crystal, method, result
C diffusion via the O–Si⁴⁺–O path around site 8 (∠Si–O–Si = 129° and 153°) in Si(110)/SiO2 interface model A at a strain of +4.5%, PET-MAD (a learned potential), ΔE of the hop -0.613 eV; energy barrier for the hop 1.78 eV
carbon replacing silicon at site 3 (surrounded by 1 Pt and 3 Si) in atomic plane 1 of sample 1 of an amorphous Pt0.50Si0.50 contact on silicon, "a tunnelling model on r2SCAN (VASP, relaxed)", base-10 logarithm of the contact resistivity in Ω·cm² -8.66
"Ga substituting for Ge in plane 1 at the interface of amorphous Ti0.33(Si,Ge)0.67 on Si0.5Ge0.5 (site 4, with 2 Ti, 1 Ge and 2 Si neighbors, sample 4)", "PET-MAD (a learned potential, unrelaxed)", bulk-to-site segregation energy 0.118 eV
Cu Σ7(123) GB + C_i (site 2), r²SCAN, segregation energy per defect -0.812 eV; GB energy 0.418 J m-2; excess volume 0.395 Å; resistance-area product 0.5413 fΩ m²
Cu Σ5(310) GB + O_i (site 1) + Cu vacancy (loose site), "LDA (SIESTA, on a learned potential's structure, single-ζ)", resistance-area product 0.918 fΩ m²
O/Co(0001) (3 L O2 at 350 K), kinetic Monte Carlo on r2SCAN (VASP), oxygen surface coverage 0.09 ML
reaction in which Ga(SH) inserts into the bond between H3Si and GeH3, "MP2 (PySCF, basis: jun-cc-pV(Q+d)Z)", energy of the insertion transition state relative to the free reactants 111.92 kJ/mol; ΔE_r -66.33 kJ/mol
a Σ5(210) grain boundary in Co with B in hole 1, r2SCAN (our DFT code), segregation energy per defect -2.25 eV; GB energy -1.15 J m-2
"As-on-Si defect in atomic layer 1 (site 1, next to 4 Si atoms) of the Si/amorphous Y0.33Si0.67 junction, sample 4", "a tunnelling model on r2SCAN (VASP, relaxed, force limit: 0.01)", base-10 logarithm of the contact resistivity in Ω·cm² -9.19
"In for Si in plane 2 (site 1, with 4 Si as neighbours) at a contact of amorphous Ti0.33Si0.67 on Si, sample 2", "PET-MAD (a learned potential, unrelaxed)", bulk-to-site segregation energy 0.33 eV
"silicon diffusion step around site 19 (Si–O–Si = 144° and 155°) of (001)Si/SiO2 interface model A, following CH2–Si(IV)–NH with CH2 and NH on O sites", PET-MAD (a learned potential), formation energy (reference: atom in c-Si) 3.30 eV; ΔE of the hop 0.370 eV
the insertion of GeHCl into H3Si-NH2, "OrbMol (a learned potential, on PBE0 structures)", prereactive complex binding energy 83.50 kJ/mol; energy of the insertion transition state relative to the free reactants 31.09 kJ/mol; ΔE_r -88.69 kJ/mol
a Σ5(210) grain boundary in Rh with B in hole 1 and Si for its tight atom, PET-MAD (a learned potential), segregation energy per defect -0.854 eV; excess volume 1.19 Å
"B for Si in plane 3 (site 2, with 1 Ge and 3 Si as neighbours) at a contact of amorphous Ti0.33(Si,Ge)0.67 on Si0.5Ge0.5, sample 4", "r2SCAN (VASP, relaxed)", bulk-to-site segregation energy -0.244 eV; electron barrier height shift 0.457 eV; ΔV (doped − undoped) -10.6 Å3
oxygen adlayer on a Hf(0001) slab strained by +1.5%, HSE06 (VASP), "ΔE_ads(O, θ = 1/4 ML) -6.54 eV"
"C for Si in the film (site 11, with 4 Ti and 3 Si as neighbours) at a contact of amorphous Ti0.50Si0.50 on Si, wide sample 5", "a tunnelling model on r2SCAN (VASP, relaxed)", base-10 logarithm of the contact resistivity in Ω·cm² -9.08